First-principles data

PBEsol run on (101)-oriented alpha-cristobalite SiO2 with 4.9 Q3 Si-OH surface sites per nm², band of the bend of OH bonded to Si (the lower in wavenumber of 2 such; one mode per cell) at the reacting site after the step Ge-O-H* + Hf(NMe2)4 → Ge-O-Hf(NMe2)3* + HNMe2 (earlier: GeCl4 binds at O-H and loses Cl as HCl, then H2O replaces the grafted group's Cl with OH, releasing HCl (three times)), cell area 1.6 nm² (remark: not checked against measurements; the product may have lower forms) finished: absolute IR intensity A per cell (E-field perpendicular to the surface) = 1.9 km/mol